DFT results

compound; symmetry; case; observed; method; remark; result
Pt3B; P6322, hexagonal; C_B, 1-in-6 replacement; -; DFT-r2SCAN; -; DOS within ~0.4 eV of EF 0.402 states/eV per atom
ZrIrPtZn; I-4m2, tetragonal; -; -; PET-OMAD-S (machine-learned potential); -; lowest optical-branch frequency at the BZ center (negative for an imaginary mode) 116.2 1/cm
Sr2ZnPBi; Cmc21, orthorhombic; (110) facet, t_film = 8.5 Å; -; DFT-r2SCAN; -; "average nearest-neighbor distance 2.652 Å; film thickness (nucleus to nucleus) 8.280 Å; minimum interatomic distance 2.327 Å"
VMoMnFeAl; R3m, rhombohedral; (11-20) facet, t_film = 4.1 Å; -; SevenNet-0 (machine-learned potential); -; surface energy γ 2.5 J m-2
Sr2GeS4; P21/m, monoclinic; Pb_Sr (site 2 of 2), 1-in-8 replacement; -; WC; -; "calculated maximum bandgap in the neighbourhood of the Fermi energy 1.994 eV; calculated E_LUMO − E_HOMO 1.994 eV"
Pb7SSe5Te; Cm, monoclinic; V_Se^× (site 2 of 5), simulation box of 42 atoms; -; r2SCANh; -; "calculated maximum bandgap in the neighbourhood of the Fermi energy 0.987 eV; calculated E_LUMO − E_HOMO 0.987 eV"
Mg5In6Al; Immm, orthorhombic; (001) facet, t_film = 13.6 Å; -; DFT-r2SCAN; -; surface energy γ 0.6 J m-2
GeS2; Fdd2, orthorhombic; In_Ge (site 1 of 2), 1-in-12 replacement; undoped GeS2 (phase not stated): band gap 3.4 eV; N12; -; "calculated maximum bandgap in the neighbourhood of the Fermi energy 2.406 eV; calculated E_LUMO − E_HOMO 0.000 eV"
BaMnRuP2; I-4m2; (100) surface, 3.9 Å film; -; DFT-r2SCAN; doubtful: it includes the strain energy of another functional's geometry; surface energy γ 1.2 J m-2
ReOF2; -; V_Re^× in a sheet, simulation box of 32 atoms; -; BEEF-vdW; doubtful; electron work function 7.5 eV
InVO4-V; -; Sb_In, 1-in-4 replacement; -; TM; -; "calculated maximum bandgap in the neighbourhood of the Fermi energy 0.827 eV; calculated E_LUMO − E_HOMO 0.827 eV"
HfZrS4; C2/c; -; -; rev-vdW-DF2; doubtful: it includes the strain energy of another functional's geometry; formation energy per atom -1.7 eV atom⁻¹